## [Ni(HO2)(H2O)5]²⁺(aq), octahedral, quartet, ligand bound by 1 O, protonated at O; ligand, in any protonation state: peroxide
B3LYP-D4/C-PCM with no outer waters results
remark: a ligand is largely a radical, so the oxidation state is only formal
bond length from Ni to the ligand's O: 2.107 Å
shortest bond length from Ni to water: 2.062 Å
longest bond length from Ni to water: 2.105 Å